formula; case; method; remark; result
interstitial H in amorphous In-Zn-O with an In/Zn atomic ratio of 5/1; simulation cell of 174 atoms, sample ID 6, Fermi level at the conduction band bottom, energies vs. ½H2; HISS; "a learned potential made the glass; the activation energy is too high, to judge by measurements; the highest saddle's energy is only estimated"; lowest formation energy plus long-range migration barrier (charge +1) 0.02 eV
gaseous GaH2Me; name: dihydrido(methyl)gallium; ωB97X-D3(BJ); -; "Ga-H distance (center to ligand) 1.571 Å; Ga-C distance 1.965 Å; smallest C-Ga-H angle 120 degrees; largest C-Ga-H angle 121 degrees; H-Ga-H angle 119 degrees"